According to HSE, As on Hf's site in monoclinic HfO2 in P21/c (charge 0, spin 1/2, about C1 symmetry, nucleus: O with 3 Hf at 2.09 to 2.20 Å and 1 As at 2.40 Å, 2.4 Å from the atom with the most spin) (remark: this charge is never the stable one) has a smallest-magnitude principal value of the ¹⁷O hyperfine tensor of -17.9 MHz, a ¹⁷O A-tensor eigenvalue of intermediate magnitude of -17.9 MHz, a ¹⁷O principal hyperfine coupling constant (largest in magnitude) of -47.3 MHz and a core contribution to the ¹⁷O Fermi contact term of 7.72 MHz.
At the HSE level, a pair made of O-site F and Si-site Al in quartz (silica) in P3_221 (charge -1, spin 1/2, about C1 symmetry, nucleus: O with 1 Si at 1.58 Å and 1 Al at 1.73 Å, 3.31 Å from the atom with the most spin) (remark: this charge is never the stable one) shows a smallest-magnitude principal value of the ¹⁷O hyperfine tensor of -39.8 MHz, a ¹⁷O A-tensor eigenvalue of intermediate magnitude of -39.9 MHz, a ¹⁷O principal hyperfine coupling constant (largest in magnitude) of -48.3 MHz and a core contribution to the ¹⁷O Fermi contact term of 1.28 MHz.
At the HSE level, Zn-site Li in IGZO (InGaZnO4) in P2/m (Ga and Zn ordered in rows, charge 0, spin 1/2, about C1 symmetry, nucleus: O with 2 Ga at 1.86 to 2.12 Å and 2 Zn at 2.03 to 2.04 Å, 2.64 Å from the atom with the most spin) shows a smallest-magnitude principal value of the ¹⁷O hyperfine tensor of 3.91 MHz, a ¹⁷O A-tensor eigenvalue of intermediate magnitude of 4.12 MHz, a ¹⁷O principal hyperfine coupling constant (largest in magnitude) of -25.1 MHz and a core contribution to the ¹⁷O Fermi contact term of 8.00 MHz.
At the HSE level, interstitial Al in alpha-Al2O3 in R-3c (charge +2, spin 1/2, about C3 symmetry, nucleus: O with 4 Al at 1.85 to 1.97 Å, 4.34 Å from the atom with the most spin, mean of 3 alike) (remark: this charge is never the stable one) shows a smallest-magnitude principal value of the ¹⁷O hyperfine tensor of -6.23 MHz, a ¹⁷O A-tensor eigenvalue of intermediate magnitude of -6.27 MHz, a ¹⁷O principal hyperfine coupling constant (largest in magnitude) of -8.21 MHz and a core contribution to the ¹⁷O Fermi contact term of 0.30 MHz.
According to HSE, Zr-site La in HZO (HfZrO4) in Pc (polar orthorhombic phase, Hf and Zr in alternate (001) planes, charge +2, spin 3/2, about C1 symmetry, nucleus: O with 2 Hf at 2.09 to 2.32 Å, 1 Zr at 2.26 Å and 1 O at 2.29 Å, 2.81 Å from the atom with the most spin) (remark: a lower, rearranged state exists; the ground state is unsure; the defect's images may have set the spin's place) has a smallest-magnitude principal value of the ¹⁷O hyperfine tensor of 13.1 MHz, a ¹⁷O A-tensor eigenvalue of intermediate magnitude of 13.8 MHz, a ¹⁷O principal hyperfine coupling constant (largest in magnitude) of -77.1 MHz and a core contribution to the ¹⁷O Fermi contact term of 26.0 MHz.
According to HSE, a pair made of H in an interstitial position and O-site N in hafnon (hafnium silicate) (charge +1, spin 1/2, about C1 symmetry, nucleus: O with 1 Si at 1.61 Å and 2 Hf at 2.18 to 2.26 Å, 2.54 Å from the atom with the most spin) (remark: this charge is never the stable one) has a smallest-magnitude principal value of the ¹⁷O hyperfine tensor of -0.09 MHz, a ¹⁷O A-tensor eigenvalue of intermediate magnitude of -0.28 MHz, a ¹⁷O principal hyperfine coupling constant (largest in magnitude) of -23.1 MHz and a core contribution to the ¹⁷O Fermi contact term of 6.05 MHz.
According to HSE, a pair made of a Zn-site vacancy and Zn-site Si in B4 zinc oxide (charge +1, spin 1/2, about C1 symmetry, nucleus: O with 3 Zn at 2.00 to 2.01 Å, with the most spin) has a smallest-magnitude principal value of the ¹⁷O hyperfine tensor of 71.3 MHz, a ¹⁷O A-tensor eigenvalue of intermediate magnitude of 71.5 MHz, a ¹⁷O principal hyperfine coupling constant (largest in magnitude) of -309 MHz and a core contribution to the ¹⁷O Fermi contact term of 109 MHz.